Crystal & Space group & System & Functional & Remark & Mean transverse strain [%] \\
\hline
ordered Cd$_{0.5}$Hg$_{0.5}$S & P$\bar{4}$m2, no. 115 & uniaxially strained by -2% along [110] & GGA-PBEsol & - & 0.864 \\
rhombohedral BiFeO3 & R3c & +1% uniaxial strain along [0001] & r²SCAN & not the ground state & -0.150 \\
RuO$_2$ & P4$_2$/mnm, no. 136 & uniaxially strained by +1% along [001] & GGA-PBEsol & - & -0.365 \\
InGaN2 & P3m1 & +2.4% uniaxial strain along [1-100] & GGA-PBE & - & -0.610 \\
WMoO4 & P-6m2 & -0.5% uniaxial strain along [1-100] & PBE+D3(BJ) & - & 0.117 \\
HfZr$_2$N$_3$ & I4/mmm, no. 139 & uniaxially strained by +0.8% along [001] & GGA-PBEsol & - & -0.125 \\
Cs$_3$BiSbBr$_9$ & P3m1, no. 156 & uniaxially strained by +2.4% along [1$\bar{1}$00] & GGA-PBE & - & -0.628 \\
LaBiO$_3$ & R3c, no. 161 & uniaxially strained by -1% along [0001] & GGA-PBEsol & - & 0.212 \\
1T-VTe$_2$ & P$\bar{3}$m1, no. 164 & uniaxially strained by +1% along [0001] & PBE+D3(BJ) & - & -0.228 \\
AlN & P6$_3$/mmc, no. 194 & uniaxially strained by -0.75% along [11$\bar{2}$0] & GGA-PBEsol & - & 0.091 \\
InGa$_5$As$_6$ & P3m1, no. 156 & uniaxially strained by -3% along [0001] & GGA-PBEsol & - & 0.556 \\
CoNiSi$_4$ & I4$_1$/amd, no. 141 & uniaxially strained by -1.6% along [110] & GGA-PBE & - & 0.498 \\
BiCuSeO & P4/nmm, no. 129 & uniaxially strained by -1.6% along [100] & GGA-PBE & doubtful & 0.680 \\
ordered PbS$_{0.75}$Se$_{0.25}$ & R$\bar{3}$m, no. 166 & uniaxially strained by -1.6% along [0001] & GGA-PBE & - & 0.539 \\
Cd$_5$HgZn$_2$Se$_8$ & P3m1, no. 156 & uniaxially strained by -1% along [0001] & GGA-PBE & - & 0.311 \\
MnFe$_6$Pt$_2$Pd & P4mm, no. 99 & uniaxially strained by -0.5% along [001] & GGA-PBEsol & - & 0.211 \\
delta-MoN & P6$_3$mc, no. 186 & uniaxially strained by +3% along [0001] & GGA-PBEsol & - & -0.874 \\
rosiaite-type SrSb$_2$O$_6$ & - & uniaxially strained by -1% along [0001] & GGA-PBEsol & - & 0.161 \\
MgCdZn$_2$S$_4$ & P3m1, no. 156 & uniaxially strained by -3% along [0001] & GGA-PBEsol & - & 0.947 \\
21R-SiC & - & uniaxially strained by +0.5% along [0001] & GGA-PBEsol & - & -0.046 \\
beta-Ge3N4 & P63/m & +1.5% uniaxial strain along [0001] & GGA-PBEsol & - & -0.330 \\
CuPt-ordered Ga$_{0.5}$Al$_{0.5}$As & - & uniaxially strained by +0.75% along [0001] & GGA-PBEsol & - & -0.152 \\
NbWTe4 & P-6m2 & -0.5% uniaxial strain along [1-100] & rev-vdW-DF2 & - & 0.131 \\
Mn$_3$Fe$_3$Ge$_2$ & P$\bar{6}$m2, no. 187 & uniaxially strained by -4.5% along [0001] & GGA-PBEsol & - & 1.533 \\
alpha-ThSi2-type SrSi$_2$ & - & uniaxially strained by +2.4% along [001] & r²SCAN & - & -0.549 \\
ordered Ba$_{0.5}$Sr$_{0.5}$HfO$_{3}$ & P4/mmm, tetragonal & uniaxial [110] strain of +2% & GGA-PBE & doubtful: the cells may differ in a second way, such as a distortion that only some of them made, so their differences needn't come from the stated change & -0.519 \\
GeSi2 & P-3m1 & +2.4% uniaxial strain along [1-100] & GGA-PBEsol & - & -0.480 \\
Ga$_5$AlPAs$_5$ & P3m1, no. 156 & uniaxially strained by +0.5% along [1$\bar{1}$00] & GGA-PBE & - & -0.104 \\
1T-HfS$_2$ & P$\bar{3}$m1, no. 164 & uniaxially strained by +2% along [1$\bar{1}$00] & PBE+D3(BJ) & - & -0.329 \\
TiS & P6$_3$/mmc, no. 194 & uniaxially strained by -0.8% along [0001] & GGA-PBEsol & - & 0.279 \\
ordered Cd$_{0.8}$Zn$_{0.2}$Se & I$\bar{4}$m2, no. 119 & uniaxially strained by +0.8% along [001] & r²SCAN & - & -0.333 \\
Y$_3$Ni$_6$Si$_2$ & Im$\bar{3}$m, no. 229 & uniaxially strained by +2.4% along [111] & GGA-PBE & doubtful & -0.599 \\